We ran LAK with a full core hole on r2SCAN geometries on an O atom (neighbours Zn at 1.90 Å (which has 3 O), Ga at 1.94 Å (4 O), Zn at 1.98 Å (4 O), In at 2.48 Å (6 O)) in InGaZnO$_{4}$ in a low-density amorphous state at 4.75 g/cm³ (defect-free, quenched sample 2, 1 eV broadening, energy scale calibrated to ZnO's measured peak) (remark: such values missed their lab check; a learned potential made the glass) and found that its oxygen K-edge photoabsorption onset (defined by σ reaching 0.25 Mb) is 532.13 eV, its E$_{centroid}$ (O K-edge XAS, 528–548 eV) is 538.29 eV, its O K-edge XAS peak position (1st of 3 peaks) is 534.4 eV, its energy of the 2nd of 3 peaks in the O K-edge XANES is 536.6 eV and its O K-edge photoabsorption peak location (no. 3 of 3) is 545.4 eV.